{"compound": "Zr2C", "space_group": "R-3m, rhombohedral", "system": "(11-20)-oriented surface, slab thickness = 5.0 Å", "method": "r2SCAN", "E_surf [J/m2]": 2.51}
{"compound": "In4P3As", "space_group": "R3m, rhombohedral", "system": "(11-20)-oriented surface, slab thickness = 10.5 Å", "method": "r2SCAN+D4", "remark": "doubtful: it includes the strain energy of another functional's geometry", "E_surf [J/m2]": 0.77}
{"compound": "SrMgSe2", "space_group": "R-3m, rhombohedral", "system": "(11-20)-oriented surface, slab thickness = 10.3 Å", "method": "PBEsol", "E_surf [J/m2]": 0.72}
{"compound": "VCu3O6", "space_group": "Cmc21", "system": "(100) surface, 7.9 Å film", "method": "HSE06", "E_surf [J/m2]": 0.61}
{"compound": "Ga4AlSb5", "space_group": "I-4m2", "system": "(100) surface, 8.7 Å film", "method": "r2SCAN", "E_surf [J/m2]": 0.58}
{"compound": "Rh4CoNi5", "space_group": "C2/m, monoclinic", "system": "(110)-oriented surface, slab thickness = 10.5 Å", "method": "LDA", "remark": "doubtful: it includes the strain energy of another functional's geometry", "E_surf [J/m2]": 3.19}
{"compound": "BaAgInP2", "space_group": "C2/m", "system": "(110) surface, 8.1 Å film", "method": "PET-OMat-S (machine-learned potential)", "E_surf [J/m2]": 0.47}
{"compound": "Ni2AuSn4", "space_group": "R-3m, rhombohedral", "system": "(10-11)-oriented surface, slab thickness = 7.2 Å", "method": "PBEsol", "E_surf [J/m2]": 0.88}
{"compound": "V4C2PS", "space_group": "P-6m2", "system": "(11-20) surface, 6.1 Å film", "method": "PBEsol", "E_surf [J/m2]": 2.46}
{"compound": "SrSnS2", "space_group": "Pmn21, orthorhombic", "system": "(100)-oriented surface, slab thickness = 6.2 Å", "method": "HSE06", "remark": "doubtful: it includes the strain energy of another functional's geometry", "E_surf [J/m2]": 0.77}
{"compound": "InGa2Sb3", "space_group": "C2221", "system": "(010) surface, 9.4 Å film", "method": "PBEsol+D3(BJ)", "remark": "doubtful: it includes the strain energy of another functional's geometry", "E_surf [J/m2]": 0.77}
{"compound": "Ca5Ag4Zn", "space_group": "P4/mmm, tetragonal", "system": "(101)-oriented surface, slab thickness = 14.3 Å", "method": "PBEsol", "E_surf [J/m2]": 0.89}
{"compound": "MnFe2Ni", "space_group": "R-3m, rhombohedral", "system": "(11-20)-oriented surface, slab thickness = 3.6 Å", "method": "HISS", "remark": "doubtful: it includes the strain energy of another functional's geometry", "E_surf [J/m2]": 0.72}
{"compound": "MgZn2Se2Te", "space_group": "Cm, monoclinic", "system": "(010)-oriented surface, slab thickness = 4.2 Å", "method": "MS0", "remark": "doubtful: it includes the strain energy of another functional's geometry", "E_surf [J/m2]": 0.31}
{"compound": "IrCo2Ni", "space_group": "P-6m2, hexagonal", "system": "(11-20)-oriented surface, slab thickness = 7.8 Å", "method": "PET-OMat-S (machine-learned potential)", "E_surf [J/m2]": 2.48}
{"compound": "Hg3Se2Te", "space_group": "Cc, monoclinic", "system": "(010)-oriented surface, slab thickness = 13.3 Å", "method": "PBEsol", "E_surf [J/m2]": 0.18}
{"compound": "La2Cu2Ga", "space_group": "P4/mbm", "system": "(101) surface, 7.0 Å film", "method": "optB86b-vdW", "remark": "doubtful: it includes the strain energy of another functional's geometry", "E_surf [J/m2]": 1.20}
{"compound": "Cd3S2Se", "space_group": "P63mc", "system": "(10-10) surface, 10.9 Å film", "method": "HSE06", "E_surf [J/m2]": 0.33}
{"compound": "MgIrZn2", "space_group": "I4/mmm, tetragonal", "system": "(100)-oriented surface, slab thickness = 7.6 Å", "method": "HSE06", "remark": "doubtful: it includes the strain energy of another functional's geometry", "E_surf [J/m2]": 1.51}
{"compound": "Pd2NiAu", "space_group": "R-3m, rhombohedral", "system": "(11-20)-oriented surface, slab thickness = 4.1 Å", "method": "PBEsol", "E_surf [J/m2]": 1.82}
{"compound": "AcCuF6", "space_group": "R-3m, rhombohedral", "system": "(11-20)-oriented surface, slab thickness = 3.6 Å", "method": "vdW-DF2", "remark": "doubtful: it includes the strain energy of another functional's geometry", "E_surf [J/m2]": 0.52}
{"compound": "HfTiSi", "space_group": "Pnma, orthorhombic", "system": "(010)-oriented surface, slab thickness = 3.6 Å", "method": "HSE06", "remark": "doubtful: it includes the strain energy of another functional's geometry", "E_surf [J/m2]": 2.36}
{"compound": "Mg4AgGa5", "space_group": "P4/mmm, tetragonal", "system": "(110)-oriented surface, slab thickness = 8.5 Å", "method": "r2SCAN", "E_surf [J/m2]": 0.74}
{"compound": "Nb4InTe4Se4", "space_group": "F-43m, cubic", "system": "(001)-oriented surface, slab thickness = 16.5 Å", "method": "r2SCAN", "E_surf [J/m2]": 0.18}
{"compound": "Pt5Cu2Ga", "space_group": "Pbam, orthorhombic", "system": "(100)-oriented surface, slab thickness = 8.1 Å", "method": "r2SCAN", "E_surf [J/m2]": 1.97}
{"compound": "La2PdNiCu", "space_group": "P21/m, monoclinic", "system": "(010)-oriented surface, slab thickness = 8.3 Å", "method": "HSEsol", "remark": "doubtful: it includes the strain energy of another functional's geometry", "E_surf [J/m2]": 1.19}
{"compound": "FeCoNi3", "space_group": "I4mm, tetragonal", "system": "(100)-oriented surface, slab thickness = 7.4 Å", "method": "r2SCAN", "E_surf [J/m2]": 2.54}
{"compound": "Nb8V2Mo", "space_group": "C2/m, monoclinic", "system": "(110)-oriented surface, slab thickness = 8.7 Å", "method": "r2SCAN+D3(BJ)", "E_surf [J/m2]": 3.05}
{"compound": "NiSiO3", "space_group": "C2/c", "system": "(001) surface, 9.7 Å film", "method": "r2SCAN", "remark": "doubtful: the cells may differ in a second way, such as a distortion that only some of them made, so their differences needn't come from the stated change", "E_surf [J/m2]": 1.28}
{"compound": "NaNpCO5", "space_group": "Pmn21, orthorhombic", "system": "(100)-oriented surface, slab thickness = 12.2 Å", "method": "PBEsol", "E_surf [J/m2]": 0.93}
{"compound": "Li2ZnSi", "space_group": "F-43m, cubic", "system": "(110)-oriented surface, slab thickness = 8.5 Å", "method": "PBEsol+D3(BJ)", "remark": "doubtful: it includes the strain energy of another functional's geometry", "E_surf [J/m2]": 1.28}
{"compound": "TiPt", "space_group": "P4/mmm", "system": "(110) surface, 5.9 Å film", "method": "PBEsol", "E_surf [J/m2]": 2.40}